Measurements on CdCu2SiS4 (Pmn21) find a band gap of 2.45 eV (orthorhombic). Within r2SCAN, CdCu2SiS4 (Pmn21) is found to have a computed smallest direct gap of 1.434 eV.